Computed values

compound; system; functional; q_Bader of the reacting Ir atom at the transition state [e]; q_Bader of the reacting C atom at the transition state [e]; q_Bader of the reacting H atom at the transition state [e]
bare iridium(111); "reaction Hf(NMe2)4 → C8H23HfN4* + H* (by C-H scission; Hf(NMe2)4 = tetrakis(dimethylamido)hafnium) at a full inhibitor layer of aniline (bound by aniline → aniline*; 1.3 per nm²), less one molecule per cell,, 1.59 nm² cell"; r²SCAN+rVV10; 0.00; 0.26; 0.04